VNiP [No. 189] by r2SCAN -> formation energy from the elements -0.81 eV atom⁻¹
CsLiCd3O4 [Cm] by r2SCAN -> formation energy from the elements -1.36 eV atom⁻¹